First-principles data

Ca2Cu3ZnGe4 (P-4m2), neutral Ca interstitial, 30-atom cell
functional: DFT-r2SCAN
density of states within about 0.4 eV of the Fermi energy: 0.290 states/eV per atom